Calculated properties

Compound, Space group, Theory, Energy of mixing from FrAg2CuTe2 and FrAg2CuS2 in the C2/m structure [meV/atom]
Ag4Cu2Fr2S3Te, "Cm, No. 8", hybrid DFT (HSE06), 5.702